Simulation summary

We ran r2SCAN+rVV10 shifted to the HSE06 gap on CrTlGeSe3 [P2_1/m, monoclinic] and found that its n(0) is 3.50, its electronic contribution to the dielectric constant is 12.3, its 589 nm refractive index is 4.03, its long-wavelength refractive-index anisotropy is 0.567, its double refraction for 589 nm light is 1.033 and its direct absorption edge (α = 1 μm⁻¹) is 0.79 eV.
We ran r2SCAN+U on NpIn2HgBr6 [R3, rhombohedral] and found that its abs(m_spin) on Np (SOC) is 2.86 μB.
We ran DFT (r2SCAN) on SnNi2Tb6 [Immm, orthorhombic] and found that its average volume per atom is 25.6 Å³/atom.
When SnCoMg [P4/nmm, tetragonal] is calculated with DFT (r2SCAN), the Co NQCC (absolute value) is 22.8 MHz, the highest NQR transition frequency for Co is 4.85 MHz, the electric field gradient V_zz at Sn is 0.83 ×10²¹ V/m² and the electric field gradient asymmetry η at the tin nucleus is 0.18.
We ran DFT (r2SCAN) on Mg2Bi3Sb3O14 [R-3m, rhombohedral] and found that its bulk elastic modulus is 165 GPa.
When Zn5PdZr6 [Immm, orthorhombic] is calculated with DFT (r2SCAN), the formation energy per atom is -0.33 eV per atom.
We ran DFT (r2SCAN) on HfAsS [Immm, orthorhombic] and found that its C44 is 62.1 GPa, its C55 is 90.6 GPa and its C66 is 54.9 GPa.
When CoRhSe4 [P2/m] is calculated with r2SCAN+rVV10, the interband imaginary permittivity ε″ at 3 eV is 13 and the interband imaginary permittivity ε″ at 5 eV is 6.3.
When AlInHgSe4 [I-4, tetragonal] is calculated with r2SCAN+SOC, the valence-band spin-splitting energy is 0.00 meV, the spin-splitting parameter α of the valence band is 0.15 eV Å and the spin-orbit-induced spin splitting in the conduction band is 0.00 meV.
When Bi5Sn2In5 [C2/m, monoclinic] is calculated with r2SCAN+rVV10, the per-atom electron population of the occupied In(5s) states is 1.5, the barycentre of the filled part of the In 5s band referenced to the Fermi energy is -4.44 eV, the per-atom electron population of the occupied In(5p) states is 1.6, the per-atom electron population of the occupied Sn(5s) states is 1.6, the barycentre of the filled part of the Sn 5s band referenced to the Fermi energy is -6.60 eV and the per-atom electron population of the occupied Sn(5p) states is 2.3.
When C18H16N2O2 [Pnc2, orthorhombic] is calculated with r2SCAN+rVV10, the per-atom electron population of the occupied N(2p) states is 3.5 and the centre of gravity of the occupied N 2p states with respect to the top of the valence band is -4.69 eV.
When Ga2Ir3Ti [P4/mmm, tetragonal] is calculated with DFT (r2SCAN), the ε_1 at 633 nm is 7.7 and the imaginary permittivity ε″ at 633 nm is 16.